DFT results

Task: estimate the r2SCAN+rVV10 result for amorphous Hf-Al-Mg-O (cation ratio Hf:Al:Mg = 57:24:19) (remark: a learned potential made the glass; this method failed its lab check; its conductivities tend to be low).
Answer: kAF (T = 600 K) 1.04 W/(m K)

Q: What does r2SCAN+rVV10 give for amorphous Si27.4Al10.5Ca2.4O32.8N26.8 (remark: a learned potential made the glass; this method failed its lab check; its conductivities tend to be low)?
A: The kAF (T = 600 K) is 1.46 W/(m K).

Q: What does r2SCAN+rVV10 give for amorphous Ge5Sb2S3 (remark: a learned potential made the glass; this method failed its lab check; its conductivities tend to be low)?
A: The kAF (T = 600 K) is 0.224 W/(m K).

Q: What does r2SCAN+rVV10 give for amorphous Ta-Bi-Ti-Ba-O (cation ratio Ta:Bi:Ti:Ba = 58:19:16:7) (remark: a learned potential made the glass; this method failed its lab check; its conductivities tend to be low)?
A: The kAF (T = 600 K) is 0.764 W/(m K).

Task: estimate the r2SCAN+rVV10 result for amorphous Si38.9O27.5N33.6 (remark: a learned potential made the glass; this method failed its lab check; its conductivities tend to be low).
Answer: kAF (T = 600 K) 1.52 W/(m K)

Task: estimate the r2SCAN+rVV10 result for amorphous Si oxynitride with 35% N (remark: a learned potential made the glass; this method failed its lab check; its conductivities tend to be low).
Answer: kAF (T = 100 K) 0.430 W/(m K), kAF (T = 150 K) 0.650 W/(m K), kAF (T = 200 K) 0.812 W/(m K), kAF (T = 250 K) 0.934 W/(m K), kAF (T = 400 K) 1.16 W/(m K) and kAF (T = 500 K) 1.24 W/(m K)

Task: estimate the r2SCAN+rVV10 result for amorphous C85Si15 at 2.808 g/cm³ (remark: a learned potential made the glass; this method failed its lab check; its conductivities tend to be low).
Answer: kAF (T = 600 K) 2.02 W/(m K)

Q: What does r2SCAN+rVV10 give for amorphous Ge-Te-Se-Si (27 at.% Te, 17 at.% Se and 14 at.% Si, balance Ge) (remark: a learned potential made the glass; this method failed its lab check; its conductivities tend to be low)?
A: The kAF (T = 100 K) is 0.151 W/(m K), the kAF (T = 150 K) is 0.161 W/(m K), the kAF (T = 200 K) is 0.165 W/(m K), the kAF (T = 250 K) is 0.167 W/(m K), the kAF (T = 400 K) is 0.169 W/(m K) and the kAF (T = 500 K) is 0.170 W/(m K).

Q: What does r2SCAN+rVV10 give for amorphous Si29Se40Te31 (remark: a learned potential made the glass; this method failed its lab check; its conductivities tend to be low)?
A: The kAF (T = 100 K) is 0.104 W/(m K), the kAF (T = 150 K) is 0.112 W/(m K), the kAF (T = 200 K) is 0.117 W/(m K), the kAF (T = 250 K) is 0.120 W/(m K), the kAF (T = 400 K) is 0.124 W/(m K) and the kAF (T = 500 K) is 0.126 W/(m K).

Task: estimate the r2SCAN+rVV10 result for amorphous Sb31Se35Te34 (remark: a learned potential made the glass; this method failed its lab check; its conductivities tend to be low).
Answer: kAF (T = 100 K) 0.149 W/(m K), kAF (T = 150 K) 0.156 W/(m K), kAF (T = 200 K) 0.159 W/(m K), kAF (T = 250 K) 0.160 W/(m K), kAF (T = 400 K) 0.161 W/(m K) and kAF (T = 500 K) 0.162 W/(m K)

Task: estimate the r2SCAN+rVV10 result for amorphous Si34.4Al1.8O48.5N15.3 (remark: a learned potential made the glass; this method failed its lab check; its conductivities tend to be low).
Answer: kAF (T = 100 K) 0.444 W/(m K), kAF (T = 150 K) 0.654 W/(m K), kAF (T = 200 K) 0.806 W/(m K), kAF (T = 250 K) 0.918 W/(m K), kAF (T = 400 K) 1.12 W/(m K) and kAF (T = 500 K) 1.19 W/(m K)

Q: What does r2SCAN+rVV10 give for amorphous Hf80Al15Zr5 oxynitride with 27% N (remark: a learned potential made the glass; this method failed its lab check; its conductivities tend to be low)?
A: The kAF (T = 600 K) is 0.973 W/(m K).